DFT results

- GeSb2Se2Te2, neutral Se vacancy (6-fold site) in a sheet, 28-atom cell: RPBE (remark: doubtful) EA 5.3 eV
- TiNbC<sub>2</sub>(10-10) surface [R-3m], d<sub>slab</sub> = 4.5 Å: PBE work function φ 4.1 eV